DFT results

| Formula | Case | Theory | Remark | Result |
|---|---|---|---|---|
| vapor-phase elimination of atomic O from TaO(NH2)2 to give Ta(NH2)2 | - | CCSD(T)//ωB97X-D3(BJ) | not checked against measurements | BDE(0 K) 8.26 eV |
| TiSi2(001) (Strukturbericht C54, clean surface) | C atom (bonded to H and 2 C, and to Ti of the surface; one of 2 alike) of intact adsorbed thiophene, surface coverage 0.64 nm⁻² | RPBE ΔSCF on r2SCAN+rVV10 geometries | not checked against measurements; the thin slab distorts; the surface is metastable, as it has a lower form | core-level C 1s binding-energy shift (relative to C bonded to H and 2 C in gaseous thiophene, after adding the adsorbate-free surface's work function) -2.42 eV |
| ZnO:Al (P63mc, [Al] = 2.6×10²¹ cm⁻³, 6.25% of Zn sites) | periodic neutral impurities, r2SCAN lattice of the undoped host, spin-orbit coupling neglected | HSE06 on r2SCAN geometries | not checked against measurements | ΔE_VBM (doped minus undoped, host cores aligned) -0.049 eV; retained spectral weight at the valence band maximum (VBM) 76 %; percentage contribution of aluminum to the valence band maximum (VBM) 0.1 %; change in CBM energy due to doping, with the host atom cores as reference -0.349 eV; spectral weight retained by the conduction band edge 99 %; percentage contribution of aluminum to the conduction band minimum (CBM) 2.5 % |
| gaseous SeOBr2⁺ | doublet, cation of: dibromooxoselenium | ωB97X-D3(BJ) | - | Se–O separation 1.640 Å; distance from the selenium centre to a ligand bromine atom 2.252 Å; bromine–selenium–bromine angle 105 deg; angle between the Se–Br and Se–O bonds 107 deg |
| InGaZnO4 in a low-density amorphous state at 5.53 g/cm³ | In atom (bonded to 6 O at 2.07 to 2.49 Å), defect-free quenched configuration #2 | HSE06 on r2SCAN geometries | such values missed their lab check, which had only other elements; a learned potential made the glass | quadrupole coupling constant C_Q of ¹¹⁵In -213 MHz |
| gas-phase reaction Ru(tmm)(CO)3 → Ru(tmm)(CO)2 + CO | tmm: trimethylenemethane | RPBE//PBE0-D3(BJ) | the same calculation in ωB97M-V missed its lab check | ΔH_rxn at 298 K 163.9 kJ/mol |
| transition state of the first step of aqueous silicon–nitrogen bond cleavage by H3PO4 in the silicon nitride model compound Si(NH2)(OH)2–NH2 | 3 further explicit waters, etchant at 1 mol/L, associative path; at this point: Si-O forms | ωB97M-V/SMD//B3LYP-D4 | - | Si-N Wiberg bond order (bond to the leaving group) 0.53; IAO charge on the central Si atom 1.88 e; IAO charge on the leaving N -0.78 e; Wiberg bond index of the forming Si–O bond 0.10 |
| amorphous In-Ga-Zn-O (In:Ga:Zn = 1:3:2) | H atom (of a hydroxyl; nearest O at 0.969 and 2.81 Å; its O has Ga at 1.94 Å (which has 5 O), Zn at 2.00 Å (4 O)) at interstitial H (charge -1; as a hydroxyl; nearest metals Ga at 2.4 Å, Zn at 2.5 Å, In at 3.1 Å, Ga at 3.4 Å and Zn at 3.7 Å) | HSE06 on r2SCAN geometries | such values missed their lab check, which had only other elements; a learned potential made the glass; it may ionize in a larger cell; metals trap two of the electrons, and in HSE06 such forms are almost never as stable as charge +1 | quadrupolar coupling C_Q(²H) 0.296 MHz; EFG tensor asymmetry 0.08 |